First-principles data

Task: estimate the AM05+SOC result for L12 Pt$_{3}$Zn (Pm$\bar{3}$m).
Answer: electronic density of states near the Fermi level (within about 0.2 eV) 0.922 states/eV per atom

Task: estimate the mBEEF result for N$_{4}$VZr$_{3}$ (Pmm2) (with the lattice vectors of Zr$_{3}$TiN$_{4}$).
Answer: electronic density of states near the Fermi level (within about 0.2 eV) 0.506 states/eV per atom

Task: estimate the HSE12s result for CoGe$_{2}$ (Pnnm) (with the lattice vectors of IrGe$_{2}$).
Answer: electronic density of states near the Fermi level (within about 0.2 eV) 0.174 states/eV per atom and maximum local spin moment 1.467 μB

Q: What does WC give for Ni$_{3}$PtSc$_{2}$ (R$\bar{3}$m)?
A: The electronic density of states near the Fermi level (within about 0.2 eV) is 0.759 states/eV per atom.

Q: What does PBEsol give for TaVN (P-3m1)?
A: The electronic density of states near the Fermi level (within about 0.2 eV) is 0.537 states/eV per atom, the Voigt–Reuss–Hill shear modulus is 111.5 GPa, the Young's modulus E in the Hill approximation is 293.2 GPa, the elastic constant C$_{11}$ is 432.6 GPa, the elastic constant C$_{12}$ is 115.8 GPa and the elastic constant C$_{13}$ is 217.9 GPa.

Q: What does MS0 give for InAg2Sb (R-3m)?
A: The electronic density of states near the Fermi level (within about 0.2 eV) is 0.356 states/eV per atom and the mean Fermi speed is 8.891 10⁵ m/s.

Q: What does MS-B86bl give for Mn3ZnC (Pm-3m) (-2.4% biaxial strain in the (110) plane)?
A: The electronic density of states near the Fermi level (within about 0.2 eV) is 0.602 states/eV per atom, the DOS spin polarization near E$_{F}$ is 8.83 %, the maximum local spin moment is 3.157 μB, the E$_{strained}$ − E$_{unstrained}$ is 13.55 meV per atom and the mean in-plane normal stress in the tension-positive convention is -6.064 GPa.
In experiments on unstrained Mn3ZnC (cubic, Pm-3m), the ordered moment is 1.6 μB (for Mn, ferromagnetic cubic phase, between 233 K and 380 K).

Q: What does PBEsol give for Hg2AlBiO6 (R3)?
A: The electronic density of states near the Fermi level (within about 0.2 eV) is 0.398 states/eV per atom, the Voigt–Reuss–Hill shear modulus is 18.58 GPa, the Young's modulus E in the Hill approximation is 52.95 GPa, the elastic constant C$_{11}$ is 231.5 GPa, the elastic constant C$_{12}$ is 116.5 GPa and the elastic constant C$_{13}$ is 77.01 GPa.

Task: estimate the SCAN+rVV10 result for HfIn$_{3}$N$_{4}$ (Pm$\bar{3}$m) (+1.6% (110) biaxial strain).
Answer: electronic density of states near the Fermi level (within about 0.2 eV) 0.262 states/eV per atom, E$_{strained}$ − E$_{unstrained}$ 4.117 meV per atom and mean in-plane normal stress in the tension-positive convention 3.951 GPa

Task: estimate the LDA result for NiPSe$_{3}$ (C2/m) (+3.6% biaxial strain in (001), no Poisson relaxation) (remark: not the ground state).
Answer: electronic density of states near the Fermi level (within about 0.2 eV) 0.718 states/eV per atom, DOS spin polarization near E$_{F}$ 5.42 % and maximum local spin moment 0.781 μB

Task: estimate the PBEsol result for Cd$_{3}$N$_{2}$ (R$\bar{3}$c).
Answer: electronic density of states near the Fermi level (within about 0.2 eV) 0.127 states/eV per atom

Task: estimate the LDA result for Y2Pt3Si (R-3m).
Answer: electronic density of states near the Fermi level (within about 0.2 eV) 0.390 states/eV per atom

Task: estimate the HSE06 result for MoSi$_{4}$W (Cmmm).
Answer: electronic density of states near the Fermi level (within about 0.2 eV) 0.052 states/eV per atom, Voigt–Reuss–Hill shear modulus 208.9 GPa, Young's modulus E in the Hill approximation 483.6 GPa, Poisson's ratio (Voigt–Reuss–Hill average) 0.157, longitudinal sound velocity v$_{l}$ (polycrystalline) 7.935 km s⁻¹ and S-wave velocity of the polycrystalline material 5.061 km s⁻¹

Q: What does LDA give for Heusler ScPd2Sn (Fm-3m) (+3% uniaxial strain along [001], other dimensions held)?
A: The electronic density of states near the Fermi level (within about 0.2 eV) is 0.513 states/eV per atom and the mean Fermi speed is 4.826 10⁵ m/s.

Q: What does LDA give for AlCuGaNi (P4mm) (with the lattice vectors of PdNiGaAl)?
A: The electronic density of states near the Fermi level (within about 0.2 eV) is 0.240 states/eV per atom and the mean Fermi speed is 8.554 10⁵ m/s.

Task: estimate the PBEsol result for In$_{3}$Rh$_{2}$ (P$\bar{3}$m1) (pressure: 16 GPa).
Answer: electronic density of states near the Fermi level (within about 0.2 eV) 0.578 states/eV per atom

Q: What does vdW-DF2 give for Sc2Au2C (R-3m)?
A: The electronic density of states near the Fermi level (within about 0.2 eV) is 0.234 states/eV per atom.

Task: estimate the HISS result for CaAg3Ga2 (Cmmm) (+2% biaxial strain in the (001) plane).
Answer: electronic density of states near the Fermi level (within about 0.2 eV) 0.269 states/eV per atom and mean in-plane normal stress in the tension-positive convention 2.432 GPa

Q: What does LDA give for Si$_{3}$Ti$_{2}$ (P6$_{3}$/mmc)?
A: The electronic density of states near the Fermi level (within about 0.2 eV) is 0.461 states/eV per atom.

Task: estimate the r2SCAN result for Ag$_{2}$Mg$_{3}$Rh (P4/mmm).
Answer: electronic density of states near the Fermi level (within about 0.2 eV) 0.278 states/eV per atom, Voigt–Reuss–Hill shear modulus 42.94 GPa, Young's modulus E in the Hill approximation 110.0 GPa, elastic constant C$_{11}$ 137.0 GPa, elastic constant C$_{12}$ 58.37 GPa and elastic constant C$_{13}$ 67.88 GPa

Task: estimate the optB86b-vdW result for AlCuPt (Imm2).
Answer: electronic density of states near the Fermi level (within about 0.2 eV) 0.291 states/eV per atom and mean Fermi speed 9.229 10⁵ m/s

Q: What does r2SCAN give for Pt5PdGe2Si (Amm2)?
A: The electronic density of states near the Fermi level (within about 0.2 eV) is 0.212 states/eV per atom.

Task: estimate the PBEsol result for PdPt$_{3}$Si$_{2}$Y$_{2}$ (P3m1).
Answer: electronic density of states near the Fermi level (within about 0.2 eV) 0.431 states/eV per atom, Voigt–Reuss–Hill shear modulus 58.40 GPa, Young's modulus E in the Hill approximation 154.9 GPa, elastic constant C$_{11}$ 250.5 GPa, elastic constant C$_{12}$ 149.7 GPa and elastic constant C$_{13}$ 95.19 GPa

Task: estimate the r2SCAN result for C$_{4}$MoNbTi$_{2}$ (P4mm).
Answer: electronic density of states near the Fermi level (within about 0.2 eV) 0.347 states/eV per atom